Calculations on tris(acetylacetonato)ruthenium adsorbed on amorphous HfO2 with 6.7 OH per nm² (2.39 nm² cell) with transition-state theory on r2SCAN+rVV10 (remark: not checked against measurements; one patch of a glass that a learned potential made) yield a Arrhenius activation energy of molecular desorption (250 °C) of 1.46 eV, a log10 of the prefactor of molecular desorption in s⁻¹ (250 °C) of 20.9, a log10 of the rate constant of molecular desorption in s⁻¹ (150 °C) of 3.5, a log10 of the rate constant of molecular desorption in s⁻¹ (250 °C) of 6.9, a log10 of the rate constant of molecular desorption in s⁻¹ (350 °C) of 9.1 and a log10 of the rate constant of molecular desorption in s⁻¹ (450 °C) of 10.7.